Computed values

* an isolated pair of neutral N and Au atoms, lowest electronic state found, spin-unrestricted: scalar-relativistic r²SCAN net number of unpaired spins (0.2 Å apart) 0.00, net number of unpaired spins (0.25 Å apart) 0.00, net number of unpaired spins (0.3 Å apart) 0.00, net number of unpaired spins (0.35 Å apart) 0.00, net number of unpaired spins (0.4 Å apart) 0.00, net number of unpaired spins (0.45 Å apart) 2
* Al(C2H5)2(EtCp) adsorbed on Al/Co-terminated CoAl(110): detailed balance with unit sticking on optB88-vdW//rev-vdW-DF2 (remark: the same calculation in rev-vdW-DF2 missed its lab check on binding energies) log10 of the desorption rate constant in s⁻¹ (200 °C) -8.8, log10 of the desorption rate constant in s⁻¹ (300 °C) -3.6, log10 of the desorption rate constant in s⁻¹ (400 °C) 0.1
* Si dangling bond with two Si and one O back bonds near the Si(001)/Al$_2$O$_3$ interface, 0.6 Å into the Si from interface 1, the upper (001) face of Si against Al2O3, total charge 0, reaction: Si-H + HF → Si-F + H2: r²SCAN+rVV10 (remark: one path at one site in one model; not checked against measurements) energy of the initial state relative to the neutral passivated site alone and HF in the gas -0.75 eV, energy of the transition state relative to the neutral passivated site alone and HF in the gas 0.89 eV, energy of the final state relative to the neutral passivated site alone and HF in the gas -0.55 eV, reaction energy from separated reactants to separated products -1.20 eV
* gas-phase dissociation ScCl2(NEtMe)⁻ → ScCl(NEtMe)⁻ (rearranged) + Cl: ωB97M-V//ωB97X-D3(BJ) (remark: not checked against measurements) dissociation energy at 0 K 5.61 eV
* bulk tetragonal (P4mm) BaTiO3, at -2.2% biaxial strain in its (001) plane: r²SCAN+rVV10 (remark: not checked against measurements) spontaneous polarization normal to (001) 46.3 μC/cm²
* interstitial hydrogen in amorphous indium gallium zinc oxide (In:Ga:Zn = 3:2:1), 174-atom supercell, sample 1: hybrid DFT (HSE06) (remark: a learned potential made the glass; not checked against measurements; the RPA puts such levels lower in energy) transition level below conduction band (+1/-1, between each charge's most stable site, counting only the hydride at -1) -0.88 eV, transition level below conduction band (+1/-1, between each charge's most stable site) -0.51 eV
* amorphous In-Ga-Zn oxide (In:Ga:Zn = 1:2:1), O atom (neighbours Ga at 1.82 Å (which has 4 O), Zn at 1.97 Å (4 O), In at 2.15 Å (6 O); 2.62 Å from the defect) at an O vacancy holding one H (charge -1; as H on metal; the missing O was bonded to 1 In, 1 Ga and 1 Zn; nearest metals In at 2.0 Å, Zn at 2.1 Å, Ga at 2.6 Å, Ga at 3.2 Å and Zn at 3.5 Å): HSE06 ΔSCF on r²SCAN geometries (remark: not checked against measurements; a learned potential made the glass; metals trap two of the electrons, and in HSE06 such forms are almost never as stable as charge +1; includes a lasting rearrangement of the glass; without the cell's charged background, about 0.2 eV higher per unit of positive charge) core-level O 1s binding-energy shift (relative to its element's mean in the defect-free film) -0.09 eV
* Nb(CH$_3$O)$_5$ adsorbed on the Si-terminated NbSi$_2$(10-12) surface: RPBE//rev-vdW-DF2 (remark: the same calculation in rev-vdW-DF2 missed its lab check) adsorption energy (negative if bound) -0.08 eV, formation energy (against Nb(s), CH4(g), H2O(g) and H2(g)) 3.69 eV
* gaseous Ir(SiH3)(CO)4, name: tetracarbonyl(silyl)iridium: binary-encounter-Bethe (BEB) theory on Hartree-Fock orbitals with an ωB97M-V threshold (remark: not checked against measurements; Hartree-Fock's electronic state may differ from DFT's) total electron-impact ionization cross section at 70 eV 18.7 Å², total electron-impact ionization cross section at 100 eV 18.8 Å², total electron-impact ionization cross section at 200 eV 15.7 Å², total electron-impact ionization cross section at 500 eV 9.63 Å², total electron-impact ionization cross section at 1000 eV 5.94 Å²
* Nb on Mo's site beside an adatom of H in free-standing monolayer 2H-MoS2: hybrid DFT (HSE06) (remark: the same atoms are lower as another defect; a lower bound, as the guest's own compounds aren't counted; not checked against measurements) formation energy when neutral (Mo-rich, with Nb from bcc Nb and H from H2 gas) -0.38 eV, formation energy when neutral (S-rich, with Nb from bcc Nb and H from H2 gas) -3.30 eV
* bare W(110), reaction [S]* + TaCl5 → Cl* + [S]TaCl4* at a full inhibitor layer of butanethiol (bound by BuSH → C4H9* + S* + ½ H2; 2.7 per nm²), 1.48 nm² cell: r²SCAN+rVV10 (remark: an unconfirmed saddle) reacting Ta-S distance at the transition state 2.43 Å, reacting Ta-Cl distance at the transition state 3.14 Å, reacting Cl-W distance at the transition state 2.43 Å
* sinoite (Si$_2$ON$_2$), As replacing Si, chemical potentials referenced to the elemental phases: hybrid DFT (HSE06) (remark: not checked against measurements) formation energy with Fermi level in mid gap 5.93 eV, most stable charge with Fermi level in mid gap 1 e, formation energy with Fermi level at valence band top (charge +1) 2.64 eV, formation energy with Fermi level at valence band top (charge -1) 9.96 eV, formation energy with Fermi level at valence band top (charge -3) 21.15 eV, formation energy with Fermi level at valence band top (charge -4) 27.73 eV
* SiO$_2$ on Si$_{0.75}$Ge$_{0.25}$(110) with the in-plane lattice parameter of the Si$_{0.75}$Ge$_{0.25}$ fixed to that of Si, Si dangling bond (backed by three Si, a centre of the Pb family) with added H near the interface, located in Si$_{0.75}$Ge$_{0.25}$, interface 1 at a distance of 1.0 Å: HISS (remark: one site in one model; shallow levels aren't counted; a lower structure may be missing) stable charge across the gap of Si0.75Ge0.25 0.00 e
* metathesis reaction In(CH$_3$)$_3$(g) + SiH$_3$N(CH$_3$)$_2$(g) → In(N(CH$_3$)$_2$)(CH$_3$)$_2$(g) + SiH$_3$CH$_3$(g): ωB97X-D3(BJ) In-C distance (reacting bond in the first reactant) 2.15 Å, In-C Mayer bond order (reacting bond in the first reactant) 1.03, Hirshfeld charge on the In in the first reactant 0.60 e, Si-N distance (reacting bond in the second reactant) 1.72 Å, Si-N Mayer bond order (reacting bond in the second reactant) 1.11, Hirshfeld charge on the Si in the second reactant 0.34 e
* clean Cu(111) vs. amorphous HfO$_2$ with 6.7 OH/nm², initial uptake of tetrakis(tert-butoxo)hafnium after the inhibitor 3-hexyne (100 Pa; a full layer wherever it stays), 10 Pa precursor partial pressure: transition-state theory on optB88-vdW//r²SCAN+rVV10 (no better than guessing on published processes) (remark: r2SCAN+rVV10 missed its lab check on sticking probabilities; first steps on ideal surfaces, not a film's selectivity; one patch of a glass that a learned potential made; the limits are for a further step that takes 1 s or no time; this approach missed its lab check on selectivity; uptake on Cu(111) is rough) lower limit of log10 of the uptake rate on Cu(111) over that on HfO2 (250 °C) -4.0, lower limit of log10 of the uptake rate on Cu(111) over that on HfO2 (350 °C) -6.5, upper limit of log10 of the uptake rate on Cu(111) over that on HfO2 (250 °C) -1.0, upper limit of log10 of the uptake rate on Cu(111) over that on HfO2 (350 °C) -2.1
* amorphous Si3N4 with 4.3 NH2 and 4.3 NH per nm², reaction [C2H3O2]* + Ru(dmbd)(CO)3 → [C2H3O2]Ru(dmbd)(CO)2* + CO (Ru(dmbd)(CO)3 = tricarbonyl(2,3-dimethylbutadiene)ruthenium) at a full inhibitor layer of acetic acid (bound by AcOH + NH2* → C2H3O2* + NH3; 4.3 per nm²), 1.16 nm² cell, gas at 10 Pa: transition-state theory on HSE06-D3(BJ)//r²SCAN+rVV10 (remark: not checked against measurements; from a constrained structure, not a true saddle; its edge-sharing tetrahedra may be unusually reactive; one patch of a glass that a learned potential made; the slab has a lower form; the true top may be higher; with estimated vibrations) log10 of the rate constant of the reaction from the adsorbed state in s⁻¹ (250 °C) -8.1
* SrTiO$_3$ (perovskite, 8 f.u.) with 1 Zn-for-Ti and 2 Ta-for-Ti substitutions, lowest-energy configuration found, zero stress, space group P1, pseudocubic axes a ≤ b ≤ c, single-domain response at 0 K and constant strain: r²SCAN+rVV10 with PBEsol's Born charges and ε∞ (remark: this method missed its lab check; the cell is polar, so this may be a frozen ferroelectric's response; its symmetry isn't settled; omits the quantum motion that keeps real SrTiO3 non-polar) permittivity between fields of ±1 MV/cm (along a) 123, polarization induced by 1 MV/cm (along a, in the stiffer sense) 10.65 μC/cm², energy density stored at 1 MV/cm (along a, in the stiffer sense) 4.48 J/cm³, polarization induced by 1 MV/cm (along a, in the softer sense) 10.99 μC/cm², energy density stored at 1 MV/cm (along a, in the softer sense) 4.60 J/cm³
* N_i at the t-MoSi$_2$(110)/3C-SiC(111) CSL interface (Si-terminated SiC), one solute atom per 0.71 nm², with SiC strained -2% and -2.3% to fit a 4:9 surface-cell match at 0.1° rotation: DFT (r2SCAN) (remark: not checked against measurements; an idealized interface, with no sites tried inside the SiC) segregation energy from an interstitial site in bulk MoSi2 (negative if bound) (most stable site) -4.98 eV
* Si(100)(2×1) with 0.5 ML OH and 0.5 ML H paired on each dimer, with OH confined to one side of the row, C atom (in CHF2; bonded to H and 2 F, and to O of the surface) of reacted CF2 (turned into CHF2 (with H from the slab, on O)), coverage 0.85 × 10¹⁴ cm⁻²: r²SCAN ΔSCF on r²SCAN+rVV10 geometries (remark: not checked against measurements; other products may be lower; less sure, as electrons probably drifted into a level that the hole pulls down) core-level C 1s binding-energy shift (relative to C bonded to 2 F in gaseous CF2) -2.81 eV, final-state (screening) part of the C 1s shift (relative to C bonded to 2 F in gaseous CF2) -2.79 eV
* amorphous In-Ga-Zn oxide (In:Ga:Zn = 1:3:2), Zn atom (bonded to 4 O at 1.89 to 2.02 Å), defect-free, quenched sample 7: DFT (r2SCAN) (remark: such values missed their lab check; a learned potential made the glass) quadrupole coupling C_Q of ⁶⁷Zn -21.3 MHz, field-gradient asymmetry η 0.24
* layered hexagonal phase of Al$_{0.67}$Sc$_{0.33}$N with hafnium on 18.8% of the cation sites and a compensating cation-vacancy concentration of 6.25% of those sites, constrained to stay flat, no applied stress, one SQS realization with cell contents Al$_{20}$Sc$_{16}$Hf$_9$N$_{48}$: DFT (r2SCAN) (remark: not checked against measurements) lattice constant a 3.534 Å, lattice constant c 4.403 Å
* Si(OH)$_3$-NHSiH$_3$ + 2 HF reaction in water (Si–N cleavage, silicon nitride cluster model), associative reaction path, 1 M etchant as a preformed complex, 3 added explicit waters: ωB97M-V/C-PCM//B3LYP-D4 (remark: this method missed its lab check; ωB97M-V's Si-N barriers are far below those from measured etch rates) Gibbs energy barrier at 25 °C (largest rise from the reactants or any minimum reached first) 34.5 kJ/mol, log10 of the Eyring rate per bond in s⁻¹ (25 °C, 1 mol/L of preassociated etchant) 6.8
* the gas-phase oxygen transfer RhCl(PF3) + N2O → RhOCl(PF3) + N2: transition-state theory with Eckart tunneling on CCSD(T)//ωB97X-D3(BJ) (remark: the same calculation in ωB97M-V missed its lab check on rates; its basis overbinds saddles with such heavy atoms, so the barrier is probably too low) log10 of the rate constant in cm³ molecule⁻¹ s⁻¹ (100 °C, high-pressure limit) -26.2, log10 of the rate constant in cm³ molecule⁻¹ s⁻¹ (200 °C, high-pressure limit) -23.5, log10 of the rate constant in cm³ molecule⁻¹ s⁻¹ (300 °C, high-pressure limit) -21.7, log10 of the rate constant in cm³ molecule⁻¹ s⁻¹ (400 °C, high-pressure limit) -20.4
* gas-phase dissociative electron attachment e⁻ + Si(nPr) → Si⁻ + nPr: CCSD(T)//ωB97X-D3(BJ) (remark: not checked against measurements) thermochemical threshold energy at 0 K 1.41 eV